Calculated properties

With DFT-LDA, we obtain for Zn4SnSiO8 (I-4) an electron band mass of 0.27 m_e.
Calculations on tetragonal LiBiTi2O6 (P4/mmm) with r2SCAN meta-GGA (remark: doubtful) yield an electron band mass of 0.72 m_e.
Calculations on SiO2 (P6222) (+1.5% biaxial strain in the (10-10) plane) with DFT (PBEsol) yield an electron band mass of 0.52 m_e. In experiments on SiO2 (amorphous), the electron mass is 0.5 m_e (film, tunnelling effective mass, thermally grown thin oxide, Fowler-Nordheim tunnelling).
With DFT-LDA, we obtain for rhombohedral PbLa2TiO6 (R32) (at a pressure of 6 GPa) (remark: doubtful) an electron band mass of 2.95 m_e.
Calculations on CdMg3S2Se2 (P3m1) with DFT (PBEsol) yield an electron band mass of 0.19 m_e.
With WC, we obtain for YGaAl2N4 (P3m1) (on the lattice of ScGaAl2N4) an electron band mass of 0.25 m_e.
With r2SCAN meta-GGA, we obtain for a sheet of Hf2SSe3 (remark: doubtful) an electron band mass of 0.39 m_e.
With SCAN, we obtain for calcite-type ScBO3 ([0001]–[1-100] shear strain: +3.6%) an electron band mass of 1.38 m_e.
With AM05, we obtain for cubic Ca2AuN (Fm-3m) (at a pressure of 10 GPa) (remark: doubtful: the gap is so narrow that the bands may be inverted) an electron band mass of 0.12 m_e.
With DFT (PBEsol), we obtain for GeSiO4 (P-421m) (at 2.5 GPa) an electron band mass of 0.35 m_e.
With PBE+D3(BJ), we obtain for trigonal InAl3N4 (P3m1) (at a pressure of 5 GPa) an electron band mass of 0.32 m_e.
With DFT (PBE), we obtain for a sheet of WMoS4 (-1.5% uniaxial strain along a shortest lattice vector) an electron band mass of 0.42 m_e.
With DFT-LDA, we obtain for spinel CdAl2O4 (Fd-3m) (uniaxially strained by +1.6% along [001], zero transverse strain) an electron band mass of 0.31 m_e.
With DFT-LDA, we obtain for orthorhombic HgPNI2 (Amm2) (remark: doubtful: the k-points may have missed a band edge, or a crossing of bands) an electron band mass of 0.80 m_e.
Calculations on YTaO4 (P21) (-1% biaxial strain in the (001) plane) with DFT (PBEsol) yield an electron band mass of 1.46 m_e.
Calculations on monoclinic GeSi3O8 (P2/m) ((010) biaxial strain, ε_∥ = +2%, ε_⊥ = 0) with DFT (PBEsol) yield an electron band mass of 0.42 m_e.